DFT results

According to BEEF-vdW, TaNb2Mo2Rh in I4mm has an electronic DOS in a window of about ±0.4 eV centered on the Fermi energy of 0.731 states/eV per atom and an excess enthalpy over a mechanical mixture of P4/mmm Ta3Mo2Rh and P4/mmm Nb3Mo2Rh of 0.379 meV per atom.
At the PBEsol level, VCu3 in Pm-3m shows a c12 of 136.9 GPa, a c44 of 79.08 GPa, a largest local spin magnetic moment μ_spin of 2.081 Bohr magnetons, a Voigt-Reuss-Hill Poisson ratio ν_VRH of 0.351, an aggregate compressional wave velocity VP of 5.227 km s⁻¹ and a polycrystalline transverse sound velocity of 2.504 km s⁻¹.